Relaxed structures from a DFT study of an N vacancy near the interface of SiO2 on the polar faces of Al0.25Ga0.75N

They can include metastable forms and reference structures, such as a clean host or a free molecule. Learned potentials proposed many of the starting structures, and made any amorphous part.

A periodic cell (Al40Ga118H12N149O146Si66, charge +2, net moment 1 μB), relaxed in HSE06:
531
Lattice="11.0371 11.4701 0 -11.9201 11.4701 0 0.8757 -0.6175 24.9292" pbc="T T T"
N 2.292 8.821 0.436
N -2.976 7.183 0.492
N -9.163 8.845 0.453
N -3.419 18.655 0.486
N 5.443 7.96 0.626
N -6.839 11.07 0.596
N -2.072 4.157 0.683
N 3.312 5.735 0.715
N 0.159 6.439 0.702
N -6.042 7.938 0.694
N -2.5 15.634 0.693
N -5.664 16.373 0.743
N 5.804 16.358 0.744
N 2.866 17.199 0.728
N -0.265 17.92 0.72
N 7.81 10.345 0.82
N 6.793 13.383 0.843
N -1.089 1.139 0.944
N 1.049 3.401 0.859
N -0.718 9.561 0.855
N -3.678 10.334 0.852
N -10.019 11.895 0.883
N 1.445 11.88 0.851
N -1.526 12.61 0.922
N -4.681 13.384 0.871
N 3.687 14.181 0.919
N 0.607 14.868 0.858
N -1.146 21.036 0.864
N -7.771 14.174 0.955
Ga -3.444 5.412 1.246
Ga -1.182 7.711 1.235
Ga 4.063 9.224 1.19
Ga -7.368 9.308 1.219
N 4.592 11.04 1.187
Ga -1.608 19.185 1.241
Ga -0.32 4.696 1.34
Ga 1.912 7.017 1.269
Ga -4.247 8.525 1.308
Ga 7.229 8.523 1.292
Al -10.404 10.073 1.289
Al 1.056 10.058 1.276
Ga 6.407 11.577 1.32
Ga -8.154 12.325 1.322
Ga 3.246 12.376 1.319
Ga -0.751 16.175 1.347
Ga -3.875 16.879 1.253
Ga 1.494 18.516 1.273
Ga -2.452 2.401 1.407
Ga 2.805 3.982 1.422
Al 5.039 6.184 1.356
Al -1.978 10.864 1.438
Ga -5.113 11.563 1.354
Ga -2.89 13.866 1.4
Ga 2.353 15.466 1.429
Al 4.592 17.651 1.377
Al 0.614 1.663 1.471
Al 9.518 10.864 1.452
Al 0.163 13.128 1.455
Ga -5.996 14.649 1.5
Ga 5.466 14.642 1.498
N -3.436 5.456 3.24
N -1.198 7.724 3.216
N 7.164 8.498 3.249
N -7.36 9.235 3.223
N 1.115 9.987 3.205
N -3.872 16.929 3.242
N -1.637 19.197 3.219
N 0.676 21.461 3.208
N 0.637 1.651 3.332
N -0.304 4.692 3.285
N 5.023 6.224 3.267
N 1.966 7.006 3.259
N -4.308 8.493 3.258
N 4.09 9.139 3.255
N -2.022 10.803 3.312
N 9.458 10.796 3.322
Ga 4.576 11.01 3.263
N -5.134 11.566 3.304
N 6.405 11.584 3.336
N -8.18 12.334 3.293
N 3.241 12.384 3.341
N 0.193 13.118 3.323
N -2.935 13.883 3.347
N -0.738 16.167 3.292
N 4.576 17.696 3.28
N 1.541 18.494 3.261
N 2.82 4.006 3.359
N 8.542 13.885 3.353
N -5.998 14.682 3.412
N 5.473 14.678 3.413
N 2.378 15.482 3.365
Ga -1.142 1.133 3.93
Ga 1.042 3.445 3.946
Ga -2.079 4.222 3.921
Al 3.273 5.754 3.901
Ga 0.161 6.48 3.874
Ga -2.96 7.23 3.894
Al -6.044 7.999 3.865
Al 5.439 7.978 3.874
Al 2.373 8.745 3.89
Ga -0.693 9.504 3.86
Ga -3.809 10.282 3.915
Ga 7.681 10.275 3.924
Ga -6.892 11.027 3.92
Ga -9.954 11.805 3.881
Ga 1.499 11.799 3.89
Ga -1.591 12.601 3.925
Ga -7.785 14.133 3.946
Ga 0.599 14.912 3.945
Ga -2.517 15.685 3.924
Al -5.586 16.448 3.912
Al 5.888 16.457 3.918
Al 2.831 17.235 3.909
Ga -0.264 17.958 3.878
Ga -3.395 18.698 3.892
Al 1.958 20.239 3.886
Ga -1.116 20.973 3.863
Ga -4.698 13.348 3.965
Ga 6.782 13.362 3.975
Ga 3.687 14.151 3.963
N 3.245 5.766 5.811
N -2.949 7.254 5.848
N -6.053 8.034 5.778
N 5.436 8.033 5.792
N 2.39 8.735 5.825
N -0.695 9.517 5.812
N -9.972 11.816 5.826
N 1.497 11.803 5.839
N -5.581 16.448 5.812
N 5.892 16.451 5.818
N 2.802 17.238 5.814
N -3.391 18.728 5.849
N 1.974 20.217 5.813
N -1.129 20.983 5.814
N 1.003 3.452 5.878
N -2.028 4.23 5.871
N 0.184 6.454 5.85
N -3.846 10.315 5.873
N 7.636 10.307 5.889
N -6.87 11.015 5.885
N -1.594 12.586 5.863
N 9.885 12.589 5.869
N -4.718 13.315 5.901
N 6.766 13.342 5.915
N -7.797 14.127 5.886
N 3.692 14.141 5.904
N 0.565 14.917 5.88
N -2.469 15.691 5.872
N -0.246 17.928 5.853
Al 1.911 6.955 6.43
Al 1.494 18.466 6.424
Ga 0.634 1.629 6.476
Ga -2.453 2.433 6.468
Ga 2.789 3.958 6.457
Al -0.286 4.702 6.458
Ga -3.392 5.479 6.522
Ga 5.025 6.212 6.513
Ga -1.174 7.749 6.466
Ga -4.297 8.517 6.499
Ga 7.196 8.503 6.527
Al 4.086 9.052 6.523
Al -7.325 9.262 6.452
Ga 1.041 10.032 6.484
Ga -2.044 10.785 6.451
Ga 9.482 10.782 6.461
Al -5.146 11.563 6.484
Ga -8.21 12.316 6.48
Ga 3.154 12.425 6.531
Ga 0.156 13.111 6.487
Ga -2.934 13.874 6.457
Ga -6.013 14.656 6.487
Ga 5.47 14.688 6.515
Ga 2.332 15.466 6.469
Al -0.73 16.175 6.454
Ga -3.827 16.938 6.518
Ga 4.58 17.733 6.505
Ga -1.604 19.216 6.466
Ga 0.634 21.509 6.461
Al 6.556 11.641 6.572
N -0.289 4.67 8.341
N 1.936 6.964 8.326
N -0.729 16.142 8.337
N 1.495 18.439 8.325
N 0.655 1.581 8.418
N 2.815 3.925 8.39
N -1.193 7.776 8.412
N -7.292 9.237 8.365
N 4.18 9.234 8.372
N -10.405 10.1 8.424
N 1.071 10.099 8.436
N -2.031 10.771 8.385
N 9.445 10.77 8.392
N -5.152 11.583 8.379
N 6.33 11.583 8.399
N -8.242 12.36 8.432
N 3.238 12.363 8.444
N 0.218 13.052 8.422
N -2.934 13.858 8.374
N 8.541 13.858 8.382
N -6.048 14.704 8.439
N 2.375 15.398 8.396
N -1.637 19.247 8.412
N -3.436 5.449 8.472
N -6.411 6.253 8.497
N 5.065 6.251 8.499
N -4.337 8.487 8.463
N 7.14 8.485 8.479
N 5.434 14.708 8.458
N -3.879 16.92 8.469
Ga 2.361 8.756 8.943
Al -7.797 14.149 8.939
Ga -0.314 17.938 8.943
Ga 1.95 20.238 8.92
Ga 1.038 3.392 9.043
Ga -2.054 4.176 9.028
Ga 3.279 5.683 9.042
Ga 0.119 6.464 8.951
Ga -3.814 10.289 9.004
Ga 7.686 10.267 9.038
Ga -6.91 11.047 9.026
Ga 4.565 11.048 9.038
Ga -1.609 12.574 8.98
Ga 9.88 12.576 8.985
Ga -4.705 13.383 9.022
Al 3.685 14.173 8.962
Ga 0.594 14.869 9.047
Ga -2.497 15.637 9.018
Ga 2.841 17.17 9.038
Ga -2.959 7.248 9.111
Ga -0.705 9.541 9.096
Al -9.954 11.844 9.055
Al 1.507 11.84 9.078
Ga 6.779 13.411 9.056
Al -5.591 16.42 9.142
Al 5.886 16.44 9.15
Ga -3.391 18.705 9.12
Ga -1.127 21.009 9.092
Al -6.049 8.016 9.154
Al 5.44 7.998 9.179
N -7.83 14.2 10.772
N 3.647 14.201 10.786
N -2.043 4.106 10.933
N 0.161 6.487 10.871
N 2.363 8.685 10.859
N -3.776 10.294 10.918
N 7.701 10.294 10.942
N -1.614 12.588 10.878
N 9.858 12.588 10.881
N -2.483 15.578 10.925
N -0.28 17.961 10.866
N 1.924 20.163 10.853
N 0.992 3.307 10.987
N 3.207 5.724 11.017
N -2.938 7.244 11.049
N -6.943 11.026 11.011
N 4.533 11.025 11.011
N -9.922 11.863 11.006
N 1.562 11.861 11.013
N -4.661 13.388 10.97
N 6.813 13.387 10.991
N 0.554 14.783 10.986
N 2.765 17.199 11.015
N -6.131 8.08 11.145
N 5.346 8.081 11.15
N -0.644 9.584 11.089
N -5.604 16.405 11.1
N 5.875 16.406 11.106
N -3.381 18.715 11.056
N -1.085 21.054 11.086
Al 1.878 6.95 11.197
Al 1.439 18.431 11.182
Ga -0.279 4.671 11.534
Ga -5.121 11.584 11.515
Ga 6.357 11.583 11.538
Ga -8.108 12.476 11.507
Ga 3.369 12.482 11.532
Ga -0.723 16.146 11.526
Al 0.55 1.534 11.566
Ga 2.752 3.887 11.649
Ga -10.29 10.055 11.584
Ga 1.181 10.053 11.602
Ga -2.043 10.836 11.559
Ga 9.445 10.835 11.567
Al 0.108 13.014 11.565
Al -2.893 13.841 11.55
Al 8.588 13.843 11.564
Ga -6.098 14.55 11.575
Ga 5.377 14.562 11.591
Ga -3.314 5.411 11.671
Ga -1.144 7.74 11.75
Ga -4.256 8.547 11.684
Ga 7.224 8.538 11.705
Al -7.53 9.339 11.657
Al 3.943 9.334 11.66
Ga 2.305 15.373 11.656
Ga -3.757 16.874 11.666
Ga -1.579 19.209 11.748
Ga 4.972 6.211 11.811
Ga 4.531 17.693 11.811
O -6.863 13.449 13.023
O 4.606 13.442 13.03
O -8.792 9.729 13.111
O 2.649 9.729 13.103
O 0.215 0.911 13.168
H 2.805 3.788 13.172
O -0.205 12.41 13.173
O -2.596 13.606 13.238
O 8.872 13.594 13.25
H 2.365 15.264 13.177
O -0.107 5.14 13.269
H -0.93 7.847 13.268
O -4.982 11.405 13.283
O 6.473 11.394 13.305
O -0.549 16.612 13.26
H -1.378 19.322 13.268
O -2.792 5.235 13.383
O -3.951 8.923 13.448
O -3.235 16.706 13.379
O 7.501 8.915 13.472
O 4.961 6.057 13.635
O 4.514 17.503 13.634
O -2.397 11.042 13.711
O 9.056 11.033 13.748
Si -3.984 10.414 14.032
Si 9.846 12.537 13.962
Si -1.621 12.551 13.951
Si 7.469 10.405 14.063
Si -1.408 5.224 14.202
Si -1.849 16.692 14.193
O 3.236 7.684 14.639
Si -6.738 13.729 14.638
Si 4.733 13.733 14.647
O 2.811 19.149 14.642
Si -8.471 9.263 14.689
Si 2.964 9.263 14.684
O -5.566 14.87 14.777
O 5.918 14.861 14.776
O -7.077 10.014 14.92
O 4.351 10.034 14.901
Si 4.112 6.349 14.973
Si 3.679 17.812 14.977
O -8.214 14.167 15.132
O 3.262 14.176 15.141
O -1.326 3.987 15.232
O 2.98 5.209 15.237
O -1.41 6.535 15.185
O -1.768 15.459 15.225
O -1.85 18.006 15.174
O 2.542 16.682 15.267
O -0.852 1.443 15.491
O -6.335 12.469 15.546
O -1.297 12.917 15.486
O -4.558 10.483 15.552
O 6.868 10.466 15.58
O 5.132 12.474 15.557
O 1.142 3.22 15.702
O 0.698 14.694 15.705
Si 2.676 3.73 15.823
O -9.584 9.548 15.826
O 1.834 9.539 15.803
Si 2.23 15.202 15.843
O -3.746 5.557 15.897
Si -6.107 10.907 15.854
Si 5.317 10.906 15.855
O -4.196 17.041 15.89
Si -0.422 2.935 16.02
Si -0.867 14.408 16.019
Si -4.823 15.527 16.07
Si 6.659 15.518 16.073
O -6.449 6.56 16.341
Si -2.559 6.639 16.299
O 5.009 6.565 16.346
Si -3.001 18.113 16.283
O -2.879 8.231 16.538
O 8.617 8.243 16.514
O -0.61 9.637 16.642
O -0.997 21.069 16.625
O -3.805 14.468 16.74
O 7.672 14.452 16.746
Si 0.917 9.382 17.148
O 5.462 15.715 17.149
O -6.015 15.726 17.152
Si 0.527 20.842 17.159
Si 9.479 9.356 17.326
O 4.768 10.58 17.335
O 2.98 3.765 17.386
Si -2.051 9.368 17.358
O -6.588 10.572 17.35
O 2.523 15.216 17.411
O -0.879 3.021 17.584
O -2.916 10.713 17.645
O 8.65 10.728 17.606
O -1.323 14.504 17.58
Si 5.559 5.746 17.673
Si 5.126 17.21 17.669
O -2.487 17.629 17.74
O -2.04 6.142 17.751
O 1.039 7.928 17.899
O 0.653 19.391 17.914
Si -2.433 2.937 18.081
Si -2.878 14.414 18.078
O -10.095 10.528 18.237
O 1.385 10.531 18.214
O -4.582 6.244 18.5
O 6.89 6.262 18.501
Si 3.1 4.59 18.746
O 4.364 5.61 18.742
O 3.926 17.078 18.732
Si 2.673 16.05 18.763
O -2.056 20.357 18.833
O 1.794 5.524 18.938
Si -3.074 5.744 18.931
O -1.631 8.892 18.851
Si -6.578 11.022 18.901
Si 4.88 10.999 18.89
Si 8.008 11.472 18.906
O -3.071 13.037 18.874
O 8.407 13.021 18.88
Si -3.519 17.225 18.92
Si -3.484 11.49 18.972
O 1.365 16.979 18.98
O -2.921 4.13 19.076
O 6.438 11.32 19.058
O -7.464 12.373 19.092
O -3.365 15.616 19.068
Si 1.341 7.042 19.248
O -5.055 11.394 19.2
O 4.044 12.356 19.188
Si 0.945 18.512 19.271
Si 1.198 11.09 19.735
O 3.324 3.414 19.818
O 4.433 9.696 19.783
O -7.096 9.758 19.792
Si -10.289 11.072 19.764
O 2.942 14.885 19.842
O 1.62 12.635 19.946
O 2.086 1.131 20.005
O 2.568 7.784 19.996
O 2.179 19.231 20.02
Si -8.363 13.311 20.078
Si 3.096 13.308 20.12
Si -1.557 9.823 20.183
Si 9.918 9.819 20.159
O -0.323 10.855 20.178
O 11.112 10.891 20.157
O -2.596 6.463 20.292
O 0.069 6.866 20.253
O 8.557 10.7 20.254
O -2.85 10.764 20.276
O -3.03 17.95 20.278
O -0.351 18.37 20.258
Si -8.25 9.086 20.713
Si 3.218 9.083 20.681
O -9.44 10.178 20.804
O 2.115 10.254 20.77
Si -1.314 7.106 21.045
Si -1.744 18.583 21.033
O -1.454 8.697 21.317
O -1.923 20.178 21.308
O -7.578 13.356 21.488
O 3.76 13.32 21.6
O 5.473 11.395 21.683
O -6.108 11.23 22.097
O -7.847 8.667 22.238
O 3.617 8.682 22.212
Ga 6.532 10.256 22.442
O -1.812 17.935 22.548
O -1.383 6.456 22.564
Si -6.663 12.642 22.585
Si 4.82 12.592 22.555
O 6.14 8.66 23.043
O 5.394 4.258 23.219
O 1.576 7.276 23.223
O -5.321 8.645 23.177
O 4.917 15.644 23.246
O 0.005 4.259 23.282
O -0.423 15.781 23.298
O 1.119 18.802 23.272
O -1.263 1.89 23.403
O -2.7 4.052 23.37
O 2.784 4.708 23.351
O -4.057 6.264 23.411
O 7.411 6.275 23.355
O 7.871 10.853 23.422
O -5.482 13.441 23.363
O -1.653 13.406 23.386
O 5.987 13.374 23.351
O -3.112 15.598 23.406
O 2.334 16.185 23.357
O 1.583 0.896 23.525
O 4.686 6.659 23.529
Si 2.697 8.355 23.532
Ga -5.437 10.385 23.528
O 1.201 12.339 23.496
O 4.267 18.078 23.543
O 8.729 8.317 23.572
O -2.727 8.352 23.582
O -1.116 10.37 23.634
O -3.696 10.925 23.59
Si 2.269 19.864 23.56
Ga 1.202 5.546 23.673
Si -2.508 6.77 23.683
O 1.961 9.812 23.694
O -9.449 9.879 23.698
O 10.419 10.326 23.652
O 3.846 11.823 23.68
O -7.766 12.135 23.74
Ga -4.881 15.196 23.718
Ga 6.582 15.173 23.716
Ga 0.778 17.059 23.691
Si -2.947 18.19 23.67
Si -1.264 3.443 23.793
Si 4.229 5.109 23.84
Si -5.307 7.243 23.846
Si 6.174 7.265 23.777
Si -1.679 14.947 23.805
Ga -0.151 0.592 23.894
Ga -0.568 12.075 23.866
Si 3.784 16.553 23.854
Si 8.953 9.826 24.004
Si -2.588 9.88 24.012
Si 2.33 11.35 24.015
Si -9.171 11.428 24.055
H 7.626 12.767 24.749
H 1.952 2.754 24.765
H 0.104 9.047 24.766
H -3.842 12.727 24.777
H 4.677 13.6 24.836
H 1.512 14.237 24.763
H -0.314 20.519 24.775
H -6.8 13.584 24.871
